DFT results

crystal  case  functional  remark  vacuum level step across the film (positive-polarization side minus negative-polarization side) [eV]
isolated slab with 12 metal-atom layers built from bulk ferroelectric Pca21 HfO₂ in the (011) orientation  polar axis c, bare  r2SCAN on r2SCAN+rVV10 geometries  not checked against measurements; it may have no barrier to the lower form; only metastable  -3.52
isolated slab with 5 metal-atom layers built from bulk ferroelectric Pca21 ZrO₂ in the (101) orientation  polar axis c, bare  r2SCAN on r2SCAN+rVV10 geometries  not checked against measurements; it may have no barrier to the lower form; only metastable  -1.39
6-cation-layer free-standing (0001) slab of hexagonal wurtzite ZnO (P63mc)  2×2 cell, with 3 × (Cl⁻ added on the positive face and H⁺ added on the negative face) per 36 Å² cell  r2SCAN on r2SCAN+rVV10 geometries  not checked against measurements; unsure, as the film's gap is nearly or fully closed in r2SCAN+rVV10; sensitive to the arrangement of H  5.99
isolated slab with 8 metal-atom layers built from bulk ferroelectric Pca21 Hf₀.₅Zr₀.₅O₂ in the (011) orientation  polar axis c, Hf and Zr in alternate planes, with 3 × (O replaced by 2 F) on each face per 37 Å² cell  r2SCAN on r2SCAN+rVV10 geometries  not checked against measurements  -0.36